{"compound": "Be1 O4 Zn3", "space_group": "Pmn21, orthorhombic", "method": "r²SCAN+rVV10", "ρ [g cm⁻³]": 5.43, "energy above the lowest-energy combination of other phases [meV atom⁻¹]": 20, "E_coh per atom [eV atom⁻¹]": 4.50}
{"compound": "Be6 H12 Hg1", "space_group": "R-3, rhombohedral", "method": "DFT-r2SCAN", "ΔEf [eV atom⁻¹]": -0.05}
{"compound": "As1 Gd1 Hf3 O24 Ti7", "space_group": "P1, triclinic", "method": "DFT-r2SCAN", "remark": "the magnetic order is undecided", "net spin moment [μB/atom]": 0.19}
{"compound": "Ir3 Ni1 Rh2 W2", "space_group": "Amm2, orthorhombic", "system": "(011) face, nonmagnetic calculation", "method": "DFT-r2SCAN", "surface energy [J/m^2]": 2.81}
{"compound": "Cu1 Ge1 S7 Tm3", "space_group": "P63, hexagonal", "method": "the study of doping limits (r²SCAN, against HSE06's band edges)", "p-type Fermi-level pinning energy above the valence-band maximum [eV]": 0.53, "E_CBM − E_pin for n-type doping [eV]": 1.09, "lower of the n-type and p-type doping limits [eV]": 0.53}
{"compound": "MgTe (magnesium telluride)", "space_group": "Cmcm, orthorhombic", "method": "HSE06+D3", "calculated smallest direct gap [eV]": 3.04, "calculated SOC-corrected band gap [eV]": 2.83, "ρ [g cm⁻³]": 3.73, "energy above the lowest-energy combination of other phases [meV atom⁻¹]": 215, "expt.": "MgTe (phase not stated): band gap = 3.49 eV; MgTe (wurtzite, P63mc): density = 3.85 g/cm³; MgTe (zincblende, F-43m): band gap = 3.4 eV (direct, low temperature)"}
{"compound": "Cu2 Mg5 Te16 Zn10", "space_group": "I-42m, tetragonal", "method": "DFT-r2SCAN", "ρ [g cm⁻³]": 5.08, "energy above the lowest-energy combination of other phases [meV atom⁻¹]": 55, "E_coh per atom [eV atom⁻¹]": 2.66}
{"compound": "Bi2Pt2AuTe4", "space_group": "P-3m1", "method": "r²SCAN+D4", "volume per atom [Å³/atom]": 25.8}
{"compound": "Cl2 In1 Tl1", "space_group": "P4mm, tetragonal", "system": "(100) face", "method": "r²SCAN+rVV10", "surface energy [J/m^2]": 0.28}
{"compound": "Al12 O17", "space_group": "Cmcm, orthorhombic", "method": "DFT-r2SCAN", "r2SCAN-calculated ε_inf": 3.11}
{"compound": "Be2 Po1 Te1", "space_group": "Pna21, orthorhombic", "method": "DFT-HSE06", "calculated band-gap energy [eV]": 2.65}
{"compound": "Na2Ti4O9 (sodium tetratitanate)", "space_group": "P-3c1, trigonal", "method": "DFT-r2SCAN", "ρ [g cm⁻³]": 3.71, "energy above the lowest-energy combination of other phases [meV atom⁻¹]": 12, "E_coh per atom [eV atom⁻¹]": 6.17}
{"compound": "NiIrAs2Se2", "space_group": "Pc", "method": "DFT-r2SCAN", "volume per atom [Å³/atom]": 17.5}
{"compound": "As6 Ge5 O25", "space_group": "R-3, rhombohedral", "method": "DFT-HSE06", "calculated smallest direct gap [eV]": 4.87, "calculated SOC-corrected band gap [eV]": 4.87}
{"compound": "LiNi8Ga3O16", "space_group": "Pm", "method": "DFT-r2SCAN", "ρ [g cm⁻³]": 5.83, "energy above the lowest-energy combination of other phases [meV atom⁻¹]": 21, "E_coh per atom [eV atom⁻¹]": 4.75, "electronic density of states at the Fermi level N(EF) [per eV per atom]": 0.14}
{"compound": "Ga1 Mg12 Se16 Zn3", "space_group": "R3m, rhombohedral", "system": "(01-15) face", "method": "DFT-r2SCAN", "remark": "may be polar", "surface energy [J/m^2]": 0.62}